At the HSE06 hybrid DFT level, Li2CdGeSe2S2 in P1 shows a computed smallest direct gap of 3.189 eV.